Simulation summary

| Compound | Method | Result |
|---|---|---|
| substitutional gallium impurity at the amorphous-Ti0.50Si0.50-on-Si contact (sample 9, atomic plane 2, Si site 4, first shell of 2 Ti and 4 Si) | HSE06 + SOC | segregation energy relative to the bulk -1.75 eV; change in n-type Schottky barrier height 0.121 eV |
| As_Si at the a-Ti0.50Si0.50/Si contact (plane 5, site 1, 4 Si neighbours, sample 11) | r²SCAN (VASP, relaxed) | segregation energy relative to the bulk -0.23 eV; change in n-type Schottky barrier height -0.565 eV; extra volume due to the impurity atom 2.31 Å3 |
| Si0.5Ge0.5/amorphous Ti0.50(Si,Ge)0.50 interface (sample 12) with P in place of Si at site 1 of layer 3 (neighboring atoms: 2 Ge and 2 Si) | HSE06 + SOC | segregation energy relative to the bulk -0.84 eV; change in n-type Schottky barrier height -0.893 eV |
| P_Si at the a-Ti0.33Si0.67/Si contact (plane 5, site 1, 4 Si neighbours, sample 1) | r²SCAN (VASP, relaxed) | segregation energy relative to the bulk -0.35 eV; change in n-type Schottky barrier height -0.998 eV; extra volume due to the impurity atom -0.693 Å3 |